Computed values

crystal & symmetry & functional & shear modulus μ [GPa] & modulus of elasticity in tension [GPa] \\
\hline
K2MoF5 & No. 15 & r2SCAN+U & 14 & 38 \\
CaZnPb & P63/mmc & DFT (r2SCAN) & 29 & 70 \\
K2NiF4-type barium orthoplumbate & - & r2SCAN+rVV10 & 49 & 126 \\
CaIn2As2 & No. 194 & r2SCAN+rVV10 & 35 & 86 \\
Sc4Ir3 & R-3 & DFT (r2SCAN) & 72.7 & 189 \\
CeY4S7 & No. 8 & DFT (r2SCAN) & 36.2 & 94 \\
Nb2MnFe3 & No. 194 & DFT (r2SCAN) & 91 & 230 \\
Fe2Pt & No. 139 & DFT (r2SCAN) & 33 & 95 \\